crystal & space group & method & remark & magnetic moment [μB/atom] \\
\hline
LuCo$_{3}$ & Pm$\bar{3}$m & r²SCAN & - & 0.94 \\
Mg$_{6}$Sn$_{2}$Ge & P$\bar{3}$m1 & r²SCAN & - & 0.00 \\
Ag$_{2}$MgSiS$_{4}$ & Pc & r2SCAN+rVV10 & - & 0.00 \\
CsTbMgTe$_{3}$ & Cmcm & HSE & 4f moments left out & 0.00 \\
La$_{2}$Zn$_{5}$Al & Cmcm & r2SCAN+rVV10 & - & 0.00 \\
Zn$_{4}$Cr$_{3}$Sb(P$_{2}$O$_{7}$)$_{4}$ & P1 & HSE & the magnetic order is undecided & 0.11 \\
La$_{3}$O$_{3}$Se & C2/m & r²SCAN & the magnetic order is undecided & 0.14 \\
SrLuCuSe$_{3}$ & Cmcm & r²SCAN & - & 0.00 \\
Ba$_{3}$Ga$_{3}$NbSi$_{2}$O$_{14}$ & P321 & r²SCAN & - & 0.00 \\
La$_{3}$Te$_{2}$S & P$\bar{3}$m1 & LDA & - & 0.00 \\
GdZrP & I4/mmm & r²SCAN & - & 0.00 \\
LiCu11Nb4Te16 & I-42m & HSEsol & - & 0.00 \\
TaNb$_{2}$W$_{8}$ & C2/m & r²SCAN & - & 0.00 \\
Ti$_{3}$Ir$_{3}$Al$_{2}$ & R3m & r²SCAN & - & 0.00 \\
Er$_{2}$CI$_{2}$ & P$\bar{3}$m1 & r2SCAN+D4 & 4f moments left out & 0.00 \\
Hf2CN & R-3m & GGA-PBEsol & - & 0.00 \\
Ga$_{5}$As$_{3}$Te$_{3}$ & Pc & r²SCAN & - & 0.00 \\
Cu$_{2}$NiO$_{2}$ & C2/c & r²SCAN & - & 0.00 \\
Mg$_{2}$Ti$_{2}$O$_{5}$Cl$_{2}$ & I4/mmm & r2SCAN+rVV10 & - & 0.00 \\
TlInS$_{2}$-III & P6$_{3}$/mmc & r2SCAN+rVV10 & - & 0.00 \\
Hf2AlN MAX phase & P63/mmc & r²SCAN & - & 0.00 \\
Dy$_{2}$Ru$_{2}$Be & Immm & r²SCAN & 4f moments left out & 0.00 \\
stannite-type Cu$_{2}$MgSnS$_{4}$ & - & r2SCANh & - & 0.00 \\
PbVO(P2O7) & P212121 & r2SCAN+U & - & 0.00 \\
tetragonal LaC$_{2}$ & I4/mmm & r²SCAN & - & 0.00 \\
Hf$_{3}$SiO$_{8}$ & I$\bar{4}$2m & HSE & - & 0.00 \\
NbTeSe & R3m & r2SCAN+D4 & the magnetic order is undecided & 0.28 \\
MgV$_{4}$O$_{10}$ & P$\bar{1}$ & r2SCAN+U & - & 0.00 \\
FeCo$_{2}$Sn$_{2}$ & Pmma & r²SCAN & - & 0.91 \\
Sc7ZrN8 & Fm-3m & r²SCAN & - & 0.00 \\
LaRuIn$_{5}$ & P4/mmm & r²SCAN & - & 0.00 \\
Sr$_{4}$Ti$_{3}$IrO$_{12}$ & P4/m & HSE & - & 0.00 \\